Simulation summary

| crystal | space group | case | theory | remark | result |
|---|---|---|---|---|---|
| ordered Ge1.5Si1.5N4 | C2, No. 5 | Nb substitutional on Ge (site 1 of 2), 1 of 6 replaced | DFT (PBE) | - | net spin magnetisation per cell 0.999 Bohr magnetons; maximum site-projected spin moment 0.644 Bohr magnetons |
| PtPdGe2 | Pmc21 | (010) surface, 18.5 Å film | DFT (r2SCAN) | - | calculated bandgap energy 0.00 eV |
| Ti2CN | R-3m | (11-20) surface, 4.5 Å film | r²SCAN+D3(BJ)-ATM | - | calculated bandgap energy 0.00 eV |
| In3AlN4 | P3m1 | neutral N vacancy (site 3 of 4), 32-atom cell | DFT (PBEsol) | - | calculated largest Eg near the Fermi energy 0.857 eV; calculated energy gap between occupied and unoccupied states 0.000 eV |
| Zn3Cu3P4 | P-43m, No. 215 | S substitutional on P, S doping level: 12.5% | DFT (PBE) | - | mean density of states in a window of roughly ±0.4 eV centred on EF 0.367 states/eV per atom |
| B2 nickel monoaluminide | Pm-3m, No. 221 | (110) surface, 4.1 Å thin film | DFT (PBE) | - | surface energy σ 1.65 J/m2 |
| germanium telluride | Cm, No. 8 | neutral Ge on the Te site, (10-10) biaxial strain ε = -1.6%, 32-atom cell, Ge-rich limit | MACE-MPA-0 (machine-learned potential) | - | defect formation energy 0.91 eV |
| ordered Ga0.2Al0.8Sb | Imm2, No. 44 | (100) surface, 8.7 Å thin film | DFT (PBE) | - | valence band maximum below the vacuum level 4.63 eV |
| beta-MgAgSb | P4/nmm, No. 129 | (100) surface, 4.5 Å thin film | DFT (PBE) | doubtful: the gap is so narrow that the bands may be crossed or inverted | calculated lowest direct bandgap 0.126 eV |
| ordered Mg0.5Zn0.5O | P3m1, No. 156 | (11-20) surface, 9.8 Å thin film | PBEsol+U | - | valence band maximum below the vacuum level 5.96 eV |
| Hf5NbC6 | C2/m | (010) surface, 9.8 Å film | DFT (r2SCAN) | - | work function φ 3.27 eV |
| Sn2SiGeO8 | Immm | - | DFT (PBEsol) | - | ε∞ (isotropic average) 4.342; polarization-averaged long-wavelength refractive index 2.084 |